DFT results

Q: What does r2SCAN give for PbGeBrF3 (space group P3m1)?
A: The mean energy of the longitudinal polar phonons is 26 meV.